Pnma CaSnO₃(001)/P-4m2 AlInP₂(100) [zincblende (110)] junction | r2SCAN+rVV10 with HSE06 band edges | VBM of CaSnO₃ relative to AlInP₂: -2.72 eV | CBM of CaSnO₃ relative to AlInP₂: -0.701 eV
F-43m AlSb(110) on F-43m YNiSb(110) | r2SCAN+rVV10 | work per unit area to separate the interface into two free surfaces: 1.86 J/m2 | shortest interfacial contact distance: 2.70 Å | interfacial dipole shift: 0.541 eV
Fm-3m BaSe(100) grown on Fm-3m MgO(100) | r2SCAN+rVV10 | work per unit area to separate the interface into two free surfaces: 0.428 J/m2 | shortest interfacial contact distance: 2.90 Å | interfacial dipole shift: 0.0674 eV
Im-3m V(100) grown on 4H SiC(10-10) | r2SCAN+rVV10 (remark: this method failed a lab check: work of separation) | work per unit area to separate the interface into two free surfaces: 4.56 J/m2
In₀.₂₅Ga₀.₇₅As₀.₃₁₂₅Sb₀.₆₈₇₅/In₀.₂₅Al₀.₇₅As₀.₂₅Sb₀.₇₅, (001) orientation, at the in-plane lattice constant of InAs | HSE06 + spin-orbit coupling | CBM of In₀.₂₅Al₀.₇₅As₀.₂₅Sb₀.₇₅ relative to In₀.₂₅Ga₀.₇₅As₀.₃₁₂₅Sb₀.₆₈₇₅: 0.844 eV | VBM of In₀.₂₅Ga₀.₇₅As₀.₃₁₂₅Sb₀.₆₈₇₅ relative to In₀.₂₅Al₀.₇₅As₀.₂₅Sb₀.₇₅: 0.280 eV | calculated E_g(In₀.₂₅Ga₀.₇₅As₀.₃₁₂₅Sb₀.₆₈₇₅): 0.336 eV | calculated E_g(In₀.₂₅Al₀.₇₅As₀.₂₅Sb₀.₇₅): 1.46 eV
R-3c Ni₃C(10-14) grown on Fm-3m Li₃Sb(100), lattice match 3 | r2SCAN+rVV10 | shortest interfacial contact distance: 1.99 Å | interfacial dipole shift: 2.57 eV
GaAs/AlP, (110) orientation, at the in-plane lattice constant of GaAs | HSE06 + spin-orbit coupling | CBM of AlP relative to GaAs: -0.179 eV | VBM of GaAs relative to AlP: 0.924 eV | calculated E_g(GaAs): 1.30 eV | calculated E_g(AlP): 2.05 eV
Fm-3m LiBr(100) on Aem2 Bi2TeO5(100) | r2SCAN+rVV10 with HSE06 band edges | VBM of LiBr relative to Bi₂TeO₅: -0.0124 eV | CBM of LiBr relative to Bi₂TeO₅: 3.03 eV